Computed values

DFT (r2SCAN) gives TlNb4O5F (P4/mmm, tetragonal) a net magnetization of 0.00 μB per atom.
r²SCAN+DMFT at 600 K with no U on the anions, paramagnetic, with an assumed rate for phonons gives CsW2O6 (Fd-3m) (double counting: following, bands: r2scan, kelvin: 600) a ρ (paramagnetic, DMFT, T = 600 K) of 431 uOhm cm and a thermopower S (DMFT, PM phase, 600 K) of -63 uV/K.
r²SCAN+U gives Co6(P3O10)(P2O7)2 (P21/m, monoclinic) an incompressibility of 100 GPa.
DFT (r2SCAN) gives the Ta3W (010) surface (Immm, orthorhombic) an electron work function of 4.84 eV.
r²SCAN+U predicts that SnV3O9 (Cc, monoclinic) (remark: the magnetic order is undecided) has a largest atomic magnetic moment of 0.56 Bohr magnetons, a net magnetization of 0.06 T and a lowest energy among non-FM spin configurations, referenced to FM of 1 meV per magnetic atom.
DFT (r2SCAN) gives the type-I clathrate Ge19Sb4I4 (111) surface (remark: may be polar) a surface energy of 0.63 J m⁻².
strained cells' stresses (r²SCAN) gives BiIrS (P213) a longitudinal modulus used as AMSET input of 246 GPa.
r²SCAN+rVV10 predicts that Zr2Te3S3 (Pm, monoclinic) has a net magnetization of 0.00 μB per atom.